| compound | case | theory | remark | TS imaginary frequency (lower bound) [cm⁻¹] |
|---|---|---|---|---|
| α-cristobalite SiO$_2$(101) with a surface NH$_2$ density of 4.9 nm⁻² | etch step (*O)2Si(OH)2 + H2O(g) + H2O(g) → (*O)Si(OH)3 + *OH + H2O(g) (H2O breaking the Si-O back bond, with a second H2O as the proton's relay; once the site has reacted with 1 H2O), 1.63 nm² cell | r2SCAN+rVV10 | the surface is metastable, as it has a lower form | 423 |